DFT results

## InGaZnO₄ (amorphous, quench rate = 270 K/ps), O atom (bonded to 3 Zn; 3.39 Å from the defect) at an O vacancy holding two H (charge 0; as two H on metals; the missing O was bonded to 2 Ga and 1 Zn; nearest metals Zn at 1.8 Å, Ga at 2.0 Å, Ga at 2.2 Å, In at 3.6 Å and Zn at 3.7 Å)
r2SCAN results
remark: such values missed their lab check; a learned potential made the glass; includes a lasting rearrangement of the glass
quadrupole coupling C_Q of ¹⁷O: 5.78 MHz
field-gradient asymmetry η: 0.24